DFT results

| compound | system | functional | remark | result |
|---|---|---|---|---|
| NMe3 adsorbed on Si0.5Ge0.5(100)-(2×1), with one H on each dimer atom | coverage 0.82 per nm², intact | r²SCAN+rVV10 | one random arrangement of the alloy | net charge of the adsorbed species by Bader partitioning 0.00 e; VL shift upon adsorption -0.24 eV |
| H2S adsorbed on Ge(111), with one H on each top Ge atom | coverage 0.80 per nm², intact | r²SCAN+rVV10 | - | net charge of the adsorbed species by Bader partitioning -0.01 e; VL shift upon adsorption 0.05 eV |
| atomic N adsorbed on β-Si3N4(0001) with 6.0 OH and 6.0 NH per nm² | coverage 0.67 per nm² | r²SCAN+rVV10 | the surface is metastable, as it has a lower form; a bond of the surface opens | net charge of the adsorbed species by Bader partitioning -0.96 e; VL shift upon adsorption -0.19 eV; size of the Hirshfeld-partitioned spin moment on the adsorbed species 0.53 μ_B |
| atomic F on free-standing single-layer WSe2 | coverage 0.66 per nm² | r²SCAN+rVV10 | - | net charge of the adsorbed species by Bader partitioning -0.58 e; VL shift upon adsorption 0.37 eV; size of the Hirshfeld-partitioned spin moment on the adsorbed species 0.29 μ_B |
| CCHC(C)O_ads on molybdenum (110) | - | rev-vdW-DF2 | - | net charge of the adsorbed species by Bader analysis -2.25 e; work function change upon adsorption at one adsorbate per 1.12 nm² 0.14 eV; maximum harmonic vibrational wavenumber of the adsorbate 3043 cm⁻¹ |
| CO precursor or reactant on a fluorinated monoclinic HfO2(-111) surface with 18.3 fluorine atoms per nm² | coverage 0.76 per nm², intact | r²SCAN+rVV10 | the surface is metastable, as it has a lower form | net charge of the adsorbed species by Bader partitioning 0.06 e; VL shift upon adsorption -0.23 eV |
| SiHMe3 adsorbed on bare Ir(111) | coverage 0.98 per nm², intact | r²SCAN+rVV10 | at best metastable, as a reacted form is lower in r2SCAN+rVV10 | net charge of the adsorbed species by Bader partitioning 0.01 e; work function shift upon adsorption -0.26 eV |
| HexSH adsorbed on bare RuO2(110) | coverage 0.85 per nm², intact | r²SCAN+rVV10 | the slab's magnetism is unchecked; the slab's magnetism is probably much exaggerated; at best metastable, as a reacted form is lower in r2SCAN+rVV10 | net charge of the adsorbed species by Bader partitioning 0.34 e; work function shift upon adsorption -1.23 eV; size of the Hirshfeld-partitioned spin moment on the adsorbed species 0.00 μ_B |
| Hf(NH)F3 adsorbate on the Hf/N-terminated HfN(100) facet | - | rev-vdW-DF2 | - | net charge of the adsorbed species by Bader analysis -1.12 e; work function change upon adsorption at one adsorbate per 1.03 nm² 0.18 eV; maximum harmonic vibrational wavenumber of the adsorbate 3454 cm⁻¹ |
| N2O adsorbed on the amorphous InGaZnO4 surface carrying 6.9 OH per square nanometre | coverage 0.86 per nm², intact | r²SCAN+rVV10 | one small patch, and a learned potential made the glass; the surface is metastable, as it has a lower form | net charge of the adsorbed species by Bader partitioning -0.02 e; VL shift upon adsorption -0.14 eV |
| acac adsorbed on Al/Ni-terminated NiAl(110) | acac: acetylacetonate | rev-vdW-DF2 | - | net charge of the adsorbed species by Bader analysis -0.98 e; work function change upon adsorption at one adsorbate per 0.94 nm² -1.10 eV; maximum harmonic vibrational wavenumber of the adsorbate 3108 cm⁻¹ |
| F2 adsorbed on bare anatase TiO2(101) | coverage 0.86 per nm², intact | r²SCAN+rVV10 | at best metastable, as a reacted form is lower in r2SCAN+rVV10 | net charge of the adsorbed species by Bader partitioning -0.09 e; VL shift upon adsorption -0.01 eV |